DFT results

tetragonal Al₆CaGa₂ (P4/mmm) by DFT (r2SCAN) => hyperbolic window width 0.00 eV, average interband dielectric loss factor ε″ over the 800–2500 nm band 51
triclinic Sr₂P₄O₁₂·6H₂O (P1̄) by DFT (r2SCAN) => EFG V_zz (Sr) 2.60 ×10²¹ V/m², asymmetry parameter η of the Sr EFG tensor 0.11, magnitude of the Sr quadrupole coupling constant 19.2 MHz, highest nuclear quadrupole resonance frequency of strontium 3.19 MHz
monoclinic Ag₂CeRb₂S₄ (C2/m) by hybrid DFT (HSE06) => theoretical direct gap E_g^dir 1.66 eV, theoretical electronic band gap E_g with SOC included 1.30 eV, theoretical smallest direct gap including spin–orbit coupling (SOC) 1.54 eV
hexagonal Ir₃Nb₂Zr₃ (P6₃/mcm) by DFT (r2SCAN) => theoretical electronic band gap E_g with SOC included 0.00 eV
monoclinic CrCuSrTe₃ (P2₁/m) by r²SCAN+rVV10 => effective mass of electrons 2.00 m_e
orthorhombic B₄DyMn (Pbam) by DFT (r2SCAN) => elastic shear modulus 196 GPa, elastic modulus (E) 439 GPa, Poisson ratio 0.12, mass density 7.46 g cm⁻³, modulus of hydrostatic compression 191 GPa, universal anisotropic index 0.15
cubic CaLaPt₄ (F4̄3m) by DFT (r2SCAN) => mean Bader effective charge Q_B of Ca 1.40 e, mean Bader effective charge Q_B of La 1.57 e, mean Bader effective charge Q_B of Pt -0.74 e
monoclinic GdKO₁₂P₄ (P2₁) by DFT (r2SCAN) => 3p-projected electron count per K site in the occupied bands 6.0, K 3p-band center vs. VBM (occupied states) -10.76 eV, 5d-projected electron count per Gd site in the occupied bands 1.1, Gd 5d-band center vs. VBM (occupied states) -3.66 eV, 4f-projected electron count per Gd site in the occupied bands 7.0, Gd 4f-band center vs. VBM (occupied states) -2.10 eV
cubic FeSc₃Y (Pm3̄m) by DFT (r2SCAN) => Re ε_r at 633 nm wavelength 2.9, imaginary part of the dielectric function at 633 nm 18
monoclinic Ag₂CuO₆Se₂ (C2/m) by r²SCAN+rVV10 => ΔE to next VB (same spin) 0.20 eV
orthorhombic AsRuTa (Pnma) by DFT (r2SCAN) => absorption cross section per unit volume of a small sphere in water from 400 to 700 nm 9.9 μm²/μm³, absorption cross section per unit volume of a small sphere in water from 700 to 1350 nm 3.0 μm²/μm³
tetragonal Ba₃S₄Sr (P4/mmm) by r²SCAN+rVV10 => mean Bader effective charge Q_B of Ba 1.45 e, mean Bader effective charge Q_B of Sr 1.55 e, mean Bader effective charge Q_B of S -1.48 e
LiCa3PtO6 (R-3c) by DFT (r2SCAN) => Fermi-level DOS including spin-orbit effects 0.38 per eV per atom, cohesive energy per atom with spin-orbit coupling (SOC) 5.04 eV per atom
triclinic C₁₀H₁₂CdN₄O₄ (P1̄) by r²SCAN+rVV10 shifted to the HSE06 gap => refractive index in the long-wavelength limit 1.67, electronic part of the relative permittivity (ε_el) 2.80, refractive index at 589 nm 1.70, long-wavelength Δn 0.256, birefringence (λ = 589 nm) 0.282, reciprocal dispersive power 33
hexagonal C₃ZnZr₄ (P6₃/mmc) by DFT (r2SCAN) => average interband dielectric loss factor ε″ over the 800–2500 nm band 34
orthorhombic AlF₅Mg (Immm) by DFT (r2SCAN) => band gap E_g neglecting spin-orbit coupling (r2SCAN) 7.92 eV
monoclinic Ag₇Sb₄Sr₃ (C2/m) by DFT (r2SCAN) => ρλ figure of merit along the worst transport axis 171 ×10⁻¹⁶ Ω m²
monoclinic F₅KTh (C2/c) by hybrid DFT (HSE06) => theoretical direct gap E_g^dir 9.37 eV, theoretical electronic band gap E_g with SOC included 9.07 eV, theoretical smallest direct gap including spin–orbit coupling (SOC) 9.20 eV
Cr4As3P (Pmm2) by DFT (r2SCAN) (remark: metallic, and in good metals electrons carry most of the heat) => bulk modulus divided by modulus of rigidity 1.71, compressional wave velocity 5.63 km s⁻¹, shear wave velocity 3.23 km s⁻¹, average sound speed v_avg 3.59 km s⁻¹, θ_D 422 K, minimal lattice thermal conductivity (k_min) 1.1 W/m-K
orthorhombic CoCu₃O₆ (Cmmm) by r²SCAN+U => average interband dielectric loss factor ε″ over the 800–2500 nm band 12
monoclinic ClI₃U (C2/m) by r²SCAN+rVV10 => formation enthalpy -1.33 eV per atom
monoclinic Pd₄SnTi (C2/m) by hybrid DFT (HSE06) => theoretical bandgap energy 0.00 eV
hexagonal Mn₁₂Nb₂P₇ (P6̄) by DFT (r2SCAN) => formation enthalpy -0.60 eV per atom
orthorhombic CrFeP (Pnma) by DFT (r2SCAN) => bulk modulus divided by modulus of rigidity 1.26, compressional wave velocity 7.49 km s⁻¹, shear wave velocity 4.65 km s⁻¹, average sound speed v_avg 5.13 km s⁻¹, θ_D 677 K, minimal lattice thermal conductivity (k_min) 1.8 W/m-K